r2SCAN predicts that interstitial Ar (Ar(i)) diffusion in wolfram (Im-3m, no. 229) (at the highest saddle for diffusion in three dimensions, Ar next to 5 W) has a d_min(Ar-W) of 2.16 Å, a shortest distance from Ar to any W site of the undistorted host lattice of 1.61 Å and a site-to-site distance d for the Ar jump of 1.12 Å.